{"formula": "Ag8Os13Te26", "sg": "C2/m, No. 12", "xc": "r2SCAN+rVV10", "formation energy from the elements [eV atom⁻¹]": -0.04}
{"formula": "KPb2MgZnV3O12", "sg": "Cc, No. 9", "xc": "r2SCAN+U", "formation energy from the elements [eV atom⁻¹]": -2.23}
{"formula": "NdCrMnB6", "sg": "Imm2, No. 44", "xc": "r²SCAN", "formation energy from the elements [eV atom⁻¹]": -0.52}
{"formula": "Cs6Ti2O7", "sg": "P2_1/c, No. 14", "xc": "r²SCAN", "formation energy from the elements [eV atom⁻¹]": -2.40}
{"formula": "WAl", "sg": "P4/nmm, No. 129", "xc": "GGA-PBEsol", "formation energy from the elements [eV atom⁻¹]": -0.09}
{"formula": "Cu6AsSe", "sg": "P4mm, No. 99", "xc": "r2SCAN+D4", "formation energy from the elements [eV atom⁻¹]": 0.05}
{"formula": "LiGe3N4", "sg": "Pca2_1, No. 29", "xc": "r2SCAN+rVV10", "formation energy from the elements [eV atom⁻¹]": -0.41}
{"formula": "Ti2Nb2In", "sg": "P4/nmm", "xc": "r²SCAN", "formation energy from the elements [eV atom⁻¹]": -0.14}
{"formula": "Sr2TmTaO6", "sg": "P21/c", "xc": "r²SCAN", "formation energy from the elements [eV atom⁻¹]": -3.52}
{"formula": "GaSeBr", "sg": "Pnnm", "xc": "HSE06+D3", "formation energy from the elements [eV atom⁻¹]": -0.81}
{"formula": "Ba4InO", "sg": "Cmcm", "xc": "r2SCAN+rVV10", "formation energy from the elements [eV atom⁻¹]": -1.17}
{"formula": "orthorhombic magnesium silicon nitride", "xc": "r²SCAN", "formation energy from the elements [eV atom⁻¹]": -1.37}
{"formula": "Co4Sb9As3", "sg": "R3", "xc": "r2SCAN+rVV10", "formation energy from the elements [eV atom⁻¹]": -0.16}
{"formula": "PtZn2Si", "sg": "I4_1/amd, No. 141", "xc": "r2SCANh", "formation energy from the elements [eV atom⁻¹]": -0.11}
{"formula": "Be2AsN3", "sg": "Imm2, No. 44", "xc": "r²SCAN", "formation energy from the elements [eV atom⁻¹]": -0.68}
{"formula": "CuAuTe", "sg": "Pnma, No. 62", "xc": "r²SCAN", "formation energy from the elements [eV atom⁻¹]": 0.03}
{"formula": "ordered MgTe0.75S0.25", "sg": "P3m1, No. 156", "xc": "r2SCAN+rVV10", "formation energy from the elements [eV atom⁻¹]": -1.14}
{"formula": "RuNOF3", "sg": "Aea2, No. 41", "xc": "optB86b-vdW", "formation energy from the elements [eV atom⁻¹]": -1.34}
{"formula": "Hf2TaN2", "sg": "R3m, No. 160", "xc": "GGA-PBEsol", "formation energy from the elements [eV atom⁻¹]": -1.45}
{"formula": "W5MoO12", "sg": "P2_12_12_1, No. 19", "xc": "r2SCAN+U", "formation energy from the elements [eV atom⁻¹]": -1.91}
{"formula": "SiC3", "sg": "C2/m", "xc": "r²SCAN", "formation energy from the elements [eV atom⁻¹]": 0.66}
{"formula": "B2O3 (boron trioxide)", "sg": "Pbca, No. 61", "xc": "r²SCAN", "formation energy from the elements [eV atom⁻¹]": -2.50, "experimental value": "B2O3 (hexagonal, P3121): formation enthalpy = -1272 kJ/mol, or -2.637 eV/atom"}
{"formula": "FePtSb5As", "sg": "C2/m, No. 12", "xc": "r²SCAN", "formation energy from the elements [eV atom⁻¹]": -0.19}
{"formula": "Y6Al2O", "sg": "Fm-3m, No. 225", "xc": "GGA-PBEsol", "formation energy from the elements [eV atom⁻¹]": -0.85}